First-principles data

PET-MAD-S 1.6 (machine-learned potential) run on trigonal intermetallic CaLa3Sn2 in P-3m1 finished: arithmetic mean of the Voigt and Reuss shear moduli = 20.05 GPa, VRH Young's modulus = 52.43 GPa, highest phonon frequency at q = 0 for the cell used in the calculation = 173.7 cm-1, ν_VRH = 0.307, polycrystalline longitudinal sound velocity = 3.437 km/s, transverse acoustic velocity vT in polycrystalline form = 1.813 km/s
PET-OMat-S+D3(BJ) (machine-learned potential) run on hexagonal ordered GaTe0.5Se0.5 in P-6m2 finished: arithmetic mean of the Voigt and Reuss shear moduli = 16.82 GPa, VRH Young's modulus = 42.25 GPa, elastic constant C11 = 77.52 GPa, elastic constant C12 = 22.41 GPa, elastic constant C13 = 10.98 GPa, elastic constant C33 = 36.67 GPa